Task: estimate the PBE0-D3(BJ)//ωB97X-D3(BJ) result for gaseous SeH(hmds) (name: (bis(trimethylsilyl)amido)hydridoselenium) (remark: not checked against measurements).
Answer: IE_v 8.37 eV, adiabatic ionization potential 7.18 eV, AEA 0.85 eV and VDE of the anion 2.66 eV

Task: estimate the CCSD(T)//ωB97X-D3(BJ) result for gaseous ZnHPh (name: hydrido(phenyl)zinc) (remark: not checked against measurements).
Answer: IE_v 9.16 eV and adiabatic ionization potential 8.87 eV

Q: What does PBE0-D3(BJ)//ωB97X-D3(BJ) give for gaseous Fe(CO)3(PF3) (name: tricarbonyl(trifluorophosphine)iron) (remark: not checked against measurements; a ground state's spin is unsure)?
A: The IE_v is 8.36 eV, the adiabatic ionization potential is 7.37 eV and the AEA is 2.37 eV.

Task: estimate the r²SCAN-D4//ωB97X-D3(BJ) result for gaseous MgCp(iPr) (name: (cyclopentadienyl)(isopropyl)magnesium) (remark: not checked against measurements).
Answer: IE_v 7.70 eV and adiabatic ionization potential 6.96 eV

Task: estimate the CCSD(T)//ωB97X-D3(BJ) result for gaseous NbCl5(AsH3) (name: (arsine)pentachloroniobium) (remark: not checked against measurements).
Answer: IE_v 10.32 eV, vertical electron affinity EA_v 2.67 eV, AEA 3.06 eV and VDE of the anion 3.28 eV

Q: What does r²SCAN-D4//ωB97X-D3(BJ) give for gaseous MnCp(CO)2(NCMe) (name: (acetonitrile)dicarbonyl(cyclopentadienyl)manganese) (remark: not checked against measurements)?
A: The IE_v is 6.55 eV and the anion VDE (anion is a weakly bound complex of fragments) is 2.30 eV.

Q: What does ωB97M-V//ωB97X-D3(BJ) give for gaseous Sn(OEt)4 (name: tetraethoxotin) (remark: not checked against measurements)?
A: The IE_v is 9.81 eV, the adiabatic ionisation energy to the rearranged cation is 8.35 eV, the AEA is 1.14 eV and the VDE of the anion is 2.71 eV.

Task: estimate the B2GP-PLYP-D3(BJ)//ωB97X-D3(BJ) result for gaseous SeMe(NiPr2) (name: (diisopropylamido)(methyl)selenium) (remark: not checked against measurements).
Answer: IE_v 7.78 eV, electron affinity (adiabatic, anion in loosely held pieces) 0.13 eV and anion VDE (anion is a weakly bound complex of fragments) 2.07 eV

Q: What does B2GP-PLYP-D3(BJ)//ωB97X-D3(BJ) give for gaseous Sn(MeCp)2 (name: bis(methylcyclopentadienyl)tin) (remark: not checked against measurements)?
A: The IE_v is 7.52 eV, the adiabatic ionisation energy to the rearranged cation is 7.01 eV, the adiabatic EA with rearrangement of the anion is 0.26 eV and the anion vertical detachment energy (after anion rearrangement) is 1.36 eV.

Task: estimate the CCSD(T)//ωB97X-D3(BJ) result for gaseous NbF5(AsH3) (name: (arsine)pentafluoroniobium) (remark: not checked against measurements).
Answer: IE_v 11.61 eV, adiabatic ionization potential (cation consists of loosely bound fragments) 9.59 eV, vertical electron affinity EA_v 0.86 eV, AEA 1.70 eV and VDE of the anion 2.35 eV

Q: What does CCSD(T)//ωB97X-D3(BJ) give for gaseous BMe3(PMe3) (name: trimethyl(trimethylphosphine)boron) (remark: not checked against measurements)?
A: The IE_v is 9.15 eV and the adiabatic ionization potential is 8.20 eV.